DFT results

Calculations on Mg4VO5 in I4/m (temperature: 300) with Boltzmann equation in r²SCAN+U yield an average frequency-normalised phonon broadening at 300 K from r2SCAN+U Boltzmann transport calculations of 0.67 % and a relative contribution of phonon coherences to the lattice thermal conductivity at 300 K (BTE, r2SCAN+U) of 1.66 %. Calculations on MnGe2O6 in P42/mnm (temperature: 300) with Boltzmann equation in r²SCAN+U yield an average frequency-normalised phonon broadening at 300 K from r2SCAN+U Boltzmann transport calculations of 0.80 % and a relative contribution of phonon coherences to the lattice thermal conductivity at 300 K (BTE, r2SCAN+U) of 1.38 %. With Boltzmann equation in r²SCAN+U, we obtain for FeSc(BO3)2 in R-3 (temperature: 300, grain: 20) an average frequency-normalised phonon broadening at 300 K from r2SCAN+U Boltzmann transport calculations of 1.10 % and a relative contribution of phonon coherences to the lattice thermal conductivity at 300 K (BTE, r2SCAN+U) of 2.00 %. Calculations on Ni2Ga2Ge2O9 in P-3c1 (temperature: 300) with Boltzmann equation in r²SCAN+U yield an average frequency-normalised phonon broadening at 300 K from r2SCAN+U Boltzmann transport calculations of 1.56 % and a relative contribution of phonon coherences to the lattice thermal conductivity at 300 K (BTE, r2SCAN+U) of 6.61 %. With Boltzmann equation in r²SCAN+U, we obtain for manganese aluminum oxide spinel (temperature: 300, grain: 20) an average frequency-normalised phonon broadening at 300 K from r2SCAN+U Boltzmann transport calculations of 1.09 % and a relative contribution of phonon coherences to the lattice thermal conductivity at 300 K (BTE, r2SCAN+U) of 3.64 %. Calculations on MnSn(BO3)2 in R-3 (temperature: 300) with Boltzmann equation in r²SCAN+U yield an average frequency-normalised phonon broadening at 300 K from r2SCAN+U Boltzmann transport calculations of 1.16 % and a relative contribution of phonon coherences to the lattice thermal conductivity at 300 K (BTE, r2SCAN+U) of 2.08 %. Calculations on Mg7NiO8 in P4/mmm with Boltzmann equation in r²SCAN+U yield an average frequency-normalised phonon broadening at 300 K from r2SCAN+U Boltzmann transport calculations of 0.80 %. With Boltzmann equation in r²SCAN+U, we obtain for NiSn(BO3)2 in R-3 (temperature: 300) an average frequency-normalised phonon broadening at 300 K from r2SCAN+U Boltzmann transport calculations of 0.90 % and a relative contribution of phonon coherences to the lattice thermal conductivity at 300 K (BTE, r2SCAN+U) of 1.00 %. With Boltzmann equation in r²SCAN+U, we obtain for Cu13Mg6Co3RhSb3O26 in R3 (temperature: 300, grain: 50) an average frequency-normalised phonon broadening at 300 K from r2SCAN+U Boltzmann transport calculations of 1.00 %. Calculations on CuPdO2 in P42/mmc (temperature: 300) with Boltzmann equation in r²SCAN+U yield an average frequency-normalised phonon broadening at 300 K from r2SCAN+U Boltzmann transport calculations of 0.59 % and a relative contribution of phonon coherences to the lattice thermal conductivity at 300 K (BTE, r2SCAN+U) of 1.16 %. Calculations on Cu3O2 in Cmmm (temperature: 300) with Boltzmann equation in r²SCAN+U yield an average frequency-normalised phonon broadening at 300 K from r2SCAN+U Boltzmann transport calculations of 2.49 % and a relative contribution of phonon coherences to the lattice thermal conductivity at 300 K (BTE, r2SCAN+U) of 1.26 %. With Boltzmann equation in r²SCAN+U+rVV10, we obtain for CuTeCl5 in P-1 an average frequency-normalised phonon broadening at 300 K from r2SCAN+U Boltzmann transport calculations of 8.40 %. Calculations on lithium nickelate in C2/m (temperature: 300) with Boltzmann equation in r²SCAN+U yield an average frequency-normalised phonon broadening at 300 K from r2SCAN+U Boltzmann transport calculations of 2.20 % and a relative contribution of phonon coherences to the lattice thermal conductivity at 300 K (BTE, r2SCAN+U) of 2.00 %. Calculations on PtVO4 in Cmmm (temperature: 300) with Boltzmann equation in r²SCAN+U yield an average frequency-normalised phonon broadening at 300 K from r2SCAN+U Boltzmann transport calculations of 0.94 % and a relative contribution of phonon coherences to the lattice thermal conductivity at 300 K (BTE, r2SCAN+U) of 0.45 %. Calculations on nickel(II) orthosilicate in Fd-3m (temperature: 300) with Boltzmann equation in r²SCAN+U yield an average frequency-normalised phonon broadening at 300 K from r2SCAN+U Boltzmann transport calculations of 1.00 % and a relative contribution of phonon coherences to the lattice thermal conductivity at 300 K (BTE, r2SCAN+U) of 2.00 %. With Boltzmann equation in r²SCAN+U, we obtain for Pb2MoO4 in P-421c (temperature: 300) an average frequency-normalised phonon broadening at 300 K from r2SCAN+U Boltzmann transport calculations of 3.70 % and a relative contribution of phonon coherences to the lattice thermal conductivity at 300 K (BTE, r2SCAN+U) of 24.22 %. Calculations on RhIr2V3O12 in Imm2 (temperature: 300, grain: 50) with Boltzmann equation in r²SCAN+U yield an average frequency-normalised phonon broadening at 300 K from r2SCAN+U Boltzmann transport calculations of 0.73 %. Calculations on Cu2NiSnO4 in P2/m (temperature: 300) with Boltzmann equation in r²SCAN+U yield an average frequency-normalised phonon broadening at 300 K from r2SCAN+U Boltzmann transport calculations of 1.31 % and a relative contribution of phonon coherences to the lattice thermal conductivity at 300 K (BTE, r2SCAN+U) of 0.87 %.